First-principles data

Q: What does r2SCAN+rVV10 give for AuGe$_2$Se$_2$ (C2/m)?
A: The electric field gradient (EFG) V$_{zz}$ at gold nuclei is -33.0 ×10²¹ V/m², the electric field gradient asymmetry η at the gold nucleus is 0.08, the magnitude of C$_Q$(Au) is 436 MHz and the highest-frequency Au NQR line is 218 MHz.

Q: What does DFT (r2SCAN) give for Nb$_2$V$_3$Ir (P6$_3$/mmc)?
A: The electric field gradient (EFG) V$_{zz}$ at iridium nuclei is -11.8 ×10²¹ V/m², the electric field gradient asymmetry η at the iridium nucleus is 0.00, the magnitude of C$_Q$(Ir) is 232 MHz and the highest-frequency Ir NQR line is 116 MHz.

Task: estimate the DFT (r2SCAN) result for IrCu$_2$Zn$_8$ (Immm).
Answer: electric field gradient (EFG) V$_{zz}$ at iridium nuclei -7.63 ×10²¹ V/m², electric field gradient asymmetry η at the iridium nucleus 0.32, magnitude of C$_Q$(Ir) 150 MHz and highest-frequency Ir NQR line 76.5 MHz

Task: estimate the DFT (r2SCAN) result for Ca$_2$PdAuAs$_2$ (P$\bar{6}$m2).
Answer: electric field gradient (EFG) V$_{zz}$ at gold nuclei 36.3 ×10²¹ V/m², electric field gradient asymmetry η at the gold nucleus 0.00, magnitude of C$_Q$(Au) 480 MHz and highest-frequency Au NQR line 240 MHz

Q: What does r2SCAN+rVV10 give for Sr$_7$CaN$_3$ (P3m1)?
A: The electric field gradient (EFG) V$_{zz}$ at calcium nuclei is 0.90 ×10²¹ V/m², the electric field gradient asymmetry η at the calcium nucleus is 0.00, the magnitude of C$_Q$(Ca) is 0.888 MHz, the highest-frequency Ca NQR line is 0.190 MHz, the electric field gradient (EFG) V$_{zz}$ at nitrogen nuclei is -0.46 ×10²¹ V/m² and the electric field gradient asymmetry η at the nitrogen nucleus is 0.93.

Task: estimate the DFT (r2SCAN) result for SrPt2Sb2 (C2/m).
Answer: electric field gradient (EFG) V$_{zz}$ at platinum nuclei -11.9 ×10²¹ V/m² and electric field gradient asymmetry η at the platinum nucleus 0.12

Task: estimate the DFT (r2SCAN) result for LaIr (P6$_3$/mmc).
Answer: electric field gradient (EFG) V$_{zz}$ at iridium nuclei -44.4 ×10²¹ V/m² and electric field gradient asymmetry η at the iridium nucleus 0.00

Task: estimate the DFT (r2SCAN) result for Ru$_5$Pt (Amm2).
Answer: electric field gradient (EFG) V$_{zz}$ at platinum nuclei 2.94 ×10²¹ V/m² and electric field gradient asymmetry η at the platinum nucleus 0.29

Q: What does DFT (r2SCAN) give for FePd$_2$Pt$_6$ (P4$_2$/mnm)?
A: The electric field gradient (EFG) V$_{zz}$ at iron nuclei is -0.54 ×10²¹ V/m², the electric field gradient (EFG) V$_{zz}$ at palladium nuclei is -0.66 ×10²¹ V/m², the magnitude of C$_Q$(Pd) is 10.5 MHz and the highest-frequency Pd NQR line is 3.12 MHz.

Task: estimate the DFT (r2SCAN) result for Ti2RhAu (P4/mmm).
Answer: electric field gradient (EFG) V$_{zz}$ at gold nuclei -6.58 ×10²¹ V/m², electric field gradient asymmetry η at the gold nucleus 0.00, magnitude of C$_Q$(Au) 87.1 MHz and highest-frequency Au NQR line 43.5 MHz

Task: estimate the r2SCAN+rVV10 result for C$_{11}$H$_{14}$AuCl$_4$NOS (P$\bar{1}$).
Answer: electric field gradient (EFG) V$_{zz}$ at gold nuclei 1.98 ×10²¹ V/m² and electric field gradient asymmetry η at the gold nucleus 0.94

Task: estimate the DFT (r2SCAN) result for PuPtIn (P$\bar{6}$2m).
Answer: electric field gradient (EFG) V$_{zz}$ at indium nuclei 1.52 ×10²¹ V/m², magnitude of C$_Q$(In) 28.4 MHz and highest-frequency In NQR line 4.65 MHz

Task: estimate the DFT (r2SCAN) result for CaIrSn (Pnma).
Answer: electric field gradient (EFG) V$_{zz}$ at iridium nuclei 16.4 ×10²¹ V/m² and electric field gradient asymmetry η at the iridium nucleus 0.21

Task: estimate the DFT (r2SCAN) result for orthorhombic Y2NiIrAl (Imm2).
Answer: electric field gradient (EFG) V$_{zz}$ at iridium nuclei -28.6 ×10²¹ V/m², electric field gradient asymmetry η at the iridium nucleus 0.88, magnitude of C$_Q$(Ir) 564 MHz and highest-frequency Ir NQR line 316 MHz

Q: What does DFT (r2SCAN) give for Ti$_4$Pt$_2$Ga$_5$ (P2/m)?
A: The electric field gradient (EFG) V$_{zz}$ at platinum nuclei is 15.1 ×10²¹ V/m² and the electric field gradient asymmetry η at the platinum nucleus is 0.58.

Task: estimate the DFT (r2SCAN) result for Ta$_2$RhAu (Pmmm).
Answer: electric field gradient (EFG) V$_{zz}$ at gold nuclei 17.9 ×10²¹ V/m², electric field gradient asymmetry η at the gold nucleus 0.97, magnitude of C$_Q$(Au) 237 MHz and highest-frequency Au NQR line 136 MHz